Simulation summary

1. Al5As4Sb [R3m, No. 160], uniaxial [0001] strain of +0.8%: GGA-PBEsol m_h* (harmonic average over directions) 0.262 m₀, strain-induced change in total energy 0.540 meV atom⁻¹, uniaxial tensile stress (negative in compression) 0.933 GPa
2. hexagonal FeInO3: GGA-PBE (remark: doubtful) electronic density of states near the Fermi level (within about 0.2 eV) 0.519 states/eV per atom
3. Ag4PdNiSn2 [Pm], -1% biaxial strain in the (001) plane: GGA-PBEsol longest Sn–neighbour distance in the first coordination sphere 3.085 Å, perpendicular strain ε_⊥ along the (001) normal 1.484 %
4. CoOSeSr [Cmcm, No. 63], keeping the BaCoOSe lattice: GGA-PBEsol total magnetic moment per atom 0.74 μ_B/atom
5. BaO6Ru2Sr [P4/mmm, No. 123], ε_biax = -1% in the (001) plane: MACE-MPA-0 (machine-learned potential) mean atomic volume 12.9 Å^3/atom
6. C4Ta3V [Pmmm, No. 47]: vdW-DF-cx calculated band-gap energy 0.00 eV
7. Ge7Si [C2/m]: Tersoff (force field) mean atomic volume 22.3 Å^3/atom
8. 3C-carborundum: PBE+D4 m_h* (harmonic average over directions) 0.504 m₀; vs experimental value: hole mass = 0.45 m_e (3C)
9. NbSi4Ta3 [Pmm2, No. 25]: DFT-LDA mean atomic volume 15.3 Å^3/atom
10. Ge6Se7Sn2Te [Pm, No. 6]: MACE-MPA-0 (machine-learned potential) formation energy from the elements -0.25 eV per atom
11. CoMnNi6 [P4/mmm, No. 123]: GGA-PBEsol elastic stiffness coefficient c13 170.1 GPa, elastic stiffness coefficient c33 301.6 GPa, elastic stiffness coefficient c44 145.0 GPa, largest single-site spin moment (m_max) 3.224 Bohr magnetons, ν (Hill average) 0.288, speed of sound (longitudinal, polycrystalline) 6.246 km s⁻¹
12. BGaN2 [P3m1, No. 156]: HSE06@PBE calculated band-gap energy 2.17 eV
13. manganese gallium nitride [Pm-3m, No. 221], spin-polarized, FM: GGA-PBE electronic density of states near the Fermi level (within about 0.4 eV) 0.731 states/eV per atom, spin polarization around the Fermi energy -18.38 %, largest single-site spin moment (m_max) 0.934 Bohr magnetons; vs experimental value: Mn3GaN (cubic, Pm-3m): ordered moment = 2.34 μB (for Mn, 4.2 K)
14. AuCo2NaO3 [P212121, No. 19]: PBE+U total magnetic moment per atom 0.00 μ_B/atom
15. AsBrV [P3m1, No. 156], uniaxial [1-100] strain of -1%: PBE+D3(BJ) total magnetic moment per atom 0.23 μ_B/atom
16. Ca3Se4Sn [Pmmm, No. 47]: SCAN average electron effective mass 0.16 m₀
17. CoGeNiSi [P21, No. 4], uniaxial [010] strain of +3%: r²SCAN calculated band-gap energy 0.00 eV
18. CGe3 [P3m1, No. 156]: MACE-MPA-0 (machine-learned potential) lowest optical phonon frequency at Γ (imaginary shown as negative) 50.98 cm⁻¹
19. MoO4W [Cmmm, No. 65], uniaxial [010] strain of -1.5%: RPBE electronic DOS g(E_F) 0.319 states/eV per atom
20. GaIn5N6 [Pmm2, No. 25], ε_biax = +1.5% in the (001) plane: GGA-PBE strain-induced change in total energy 2.943 meV atom⁻¹, average in-plane normal stress (+ tensile, − compressive) 2.000 GPa
21. SSe5Zn6 [P3m1, No. 156]: AM05 m_h* (harmonic average over directions) 0.320 m₀, polycrystalline shear modulus in the Voigt-Reuss-Hill approximation 25.31 GPa, Young's modulus (Voigt–Reuss–Hill average) 67.94 GPa, elastic stiffness coefficient c11 106.4 GPa, elastic stiffness coefficient c12 57.67 GPa
22. Pt3V [Pm-3m, No. 221]: GGA-PBE calculated band-gap energy 0.00 eV
23. C2FV3 [P-4m2, No. 115], keeping the Ti3C2F lattice: GGA-PBEsol total magnetic moment per atom 0.34 μ_B/atom
24. La3FeAl2O9 [P4/mmm]: GGA-PBE (remark: doubtful: it includes the strain energy of another functional's geometry) formation energy from the elements -2.94 eV per atom
25. silicon(IV) oxide [Ima2, No. 46], under biaxial strain of +1.5% in the (001) plane, other dimensions fixed: PBE+D3 calculated band-gap energy 5.60 eV; vs experimental value: unstrained SiO2 (amorphous, fused silica): band gap = 9.0 eV (298 K)
26. GeO4Sn3 [P4mm, No. 99]: DFT-LDA calculated minimum direct band gap 1.508 eV
27. BInN2 [P-4m2, No. 115], uniaxial [110] strain of +1.5%: HSE06@PBE calculated minimum direct band gap 1.747 eV
28. O8SiSnZn4 [I-4, No. 82], keeping the Zn4GeSiO8 lattice: GGA-PBE calculated band-gap energy 2.06 eV
29. CaCu5-type Co5Y, ε_biax = -0.5% in the (0001) plane: GGA-PBEsol electronic density of states near the Fermi level (within about 0.2 eV) 1.567 states/eV per atom, spin polarization around the Fermi energy -75.58 %, largest single-site spin moment (m_max) 1.449 Bohr magnetons, strain-induced change in total energy 0.496 meV atom⁻¹, average in-plane normal stress (+ tensile, − compressive) -1.337 GPa; vs experimental value: unstrained Co5Y (CaCu5 type, P6/mmm): ordered moment = 1.77 μB (for Co, 2c site, neutron diffraction)
30. tin(IV) oxide, isolated sheet, +2% in-plane uniaxial strain perpendicular to the shortest lattice vector: PET-OMat-S (machine-learned potential) strain-induced change in total energy 4.155 meV atom⁻¹, uniaxial stress as force per unit width (positive for tension) 2.185 N/m
31. In3N8Sc5 [P3m1, No. 156]: r²SCAN average electron effective mass 0.22 m₀
32. Hf4Sn2SiGeO16 [P-4m2]: r²SCAN formation energy from the elements -2.89 eV per atom